First-principles data

Calculations on Nb2CSe2 (R-3m, No. 166) (started as R-3m) with RPA@r2SCAN yield an E_form of -0.9 eV/atom.

Calculations on Co10CuPd (Cm, No. 8) with PET-OMat-S (machine-learned potential) yield an E_form of 0.1 eV/atom.